a (111)-oriented AuCu3-type YbSn3 surface (8.0 Å thin film) was studied in r²SCAN+D3(BJ) (remark: doubtful: it includes the strain energy of another functional's geometry), where its surface energy equals 0.7 J/m². a (100)-oriented MgCd2SSe2 surface (space group Cmc21) (18.9 Å thin film) was studied in hybrid DFT (HSE06), where its surface energy equals 0.3 J/m². a (001)-oriented YAl surface (space group Cmcm) (4.4 Å thin film) was studied in DFT (LDA) (remark: doubtful: it includes the strain energy of another functional's geometry), where its surface energy equals 1.4 J/m². Within r²SCAN+SOC, a (110)-oriented K2VBr6 surface (space group C2/m) (11.7 Å thin film) (remark: doubtful: it includes the strain energy of another functional's geometry) is found to have a surface energy of 0.1 J/m². a (10-11)-oriented RuIr4 surface (space group R-3m) (4.7 Å thin film) was studied in DFT (PBEsol), where its surface energy equals 3.2 J/m². a (010)-oriented Y6RuRh5 surface (space group Cmmm) (14.3 Å thin film) was studied in DFT (r2SCAN), where its surface energy equals 1.4 J/m². Within DFT (PBEsol), a (11-20)-oriented WTi2VC4 surface (space group R3m) (6.0 Å thin film) is found to have a surface energy of 3.4 J/m². Within DFT (PBEsol), the (11-20) surface of Sc3HfSn2C2 (space group P3m1) (6.7 Å film) is found to have a surface energy of 1.8 J/m². a (110)-oriented YSc2Ir3 surface (space group P4/mmm) (6.8 Å thin film) was studied in DFT (PBEsol), where its surface energy equals 1.9 J/m². The (11-20) surface of Ti2PtAgAl2 (space group P-6m2) (8.8 Å film) was studied in DFT (r2SCAN), where its surface energy equals 1.7 J/m². Within WC, a (100)-oriented CaCuAl surface (space group Pnma) (10.5 Å thin film) (remark: doubtful: it includes the strain energy of another functional's geometry) is found to have a surface energy of 1.3 J/m². a (110)-oriented Nb5Se4 surface (space group I4/m) (20.9 Å thin film) was studied in r²SCAN+SOC (remark: doubtful: it includes the strain energy of another functional's geometry), where its surface energy equals 0.6 J/m². Within DFT (PBEsol), a (100)-oriented La4Sn2O surface (space group I4/mmm) (12.1 Å thin film) is found to have a surface energy of 0.9 J/m². a (0001)-oriented VCo3 surface (space group R-3m) (13.9 Å thin film) was studied in PET-OMat-S (machine-learned potential), where its surface energy equals 2.5 J/m². a (101)-oriented Mg4AlSn surface (space group P4/mmm) (11.6 Å thin film) was studied in hybrid DFT (HSE06) (remark: doubtful: it includes the strain energy of another functional's geometry), where its surface energy equals 0.6 J/m². The (10-10) surface of Ti3Mo3Ge2Si (space group P-62m) (18.1 Å film) was studied in DFT (r2SCAN), where its surface energy equals 2.2 J/m². Within DFT (LDA), a (110)-oriented CaMgGa2 surface (space group Fm-3m) (4.9 Å thin film) (remark: doubtful: it includes the strain energy of another functional's geometry) is found to have a surface energy of 0.9 J/m². Within BEEF-vdW, a (11-20)-oriented ScCuIn surface (space group P63/mmc) (6.7 Å thin film) (remark: doubtful: it includes the strain energy of another functional's geometry) is found to have a surface energy of 1.3 J/m². The (100) surface of HfAsP (space group P4/nmm) (14.3 Å film) was studied in DFT (r2SCAN), where its surface energy equals 1.4 J/m². Within r²SCAN+rVV10, a (110)-oriented Cs2KCrBr6 surface (space group Fm-3m) (15.7 Å thin film) (remark: doubtful: it includes the strain energy of another functional's geometry) is found to have a surface energy of 0.2 J/m². Within TM, the (110) surface of Pb4CdS5 (space group I4) (19.4 Å film) (remark: doubtful: it includes the strain energy of another functional's geometry) is found to have a surface energy of 0.4 J/m². Within HSEsol, the (100) surface of InAl5As6 (space group C2) (18.3 Å film) (remark: doubtful: it includes the strain energy of another functional's geometry) is found to have a surface energy of 0.9 J/m². Within hybrid DFT (HSE06), a (100)-oriented BaAg2Al2 surface (space group P4/nmm) (9.2 Å thin film) (remark: doubtful: it includes the strain energy of another functional's geometry) is found to have a surface energy of 0.7 J/m². Within DFT (PBEsol), a (001)-oriented MgSc6Ir5 surface (space group Immm) (20.6 Å thin film) is found to have a surface energy of 1.9 J/m². The (311) surface of NpO2 (space group Fm-3m) (8.0 Å film) was studied in DFT (PBEsol), where its surface energy equals 1.8 J/m². a (100)-oriented Cs2AsF5 surface (space group I4mm) (6.6 Å thin film) was studied in DFT (PBEsol), where its surface energy equals 0.2 J/m². a (11-20)-oriented TiNbMo4Ru2 surface (space group R-3m) (11.0 Å thin film) was studied in r²SCAN+D3(BJ)-ATM (remark: doubtful: it includes the strain energy of another functional's geometry), where its surface energy equals 2.8 J/m². Within PBEsol+D3(BJ), a (100)-oriented Ba4Bi2O surface (space group I4mm) (10.4 Å thin film) (remark: doubtful: it includes the strain energy of another functional's geometry) is found to have a surface energy of 0.8 J/m². Within DFT (PBEsol), the (100) surface of MgLaZnIn2 (space group I-4m2) (4.5 Å film) is found to have a surface energy of 1.0 J/m². Within PET-OMat-S (machine-learned potential), a (010)-oriented InGa2AsSb2 surface (space group Cm) (4.3 Å thin film) is found to have a surface energy of 0.3 J/m². a (010)-oriented V2TiO5 surface (space group Cmcm) (9.6 Å thin film) was studied in DFT (r2SCAN), where its surface energy equals 1.1 J/m². Within DFT (r2SCAN), a (001)-oriented Au6Cu5In surface (space group P2/m) (19.9 Å thin film) is found to have a surface energy of 1.2 J/m².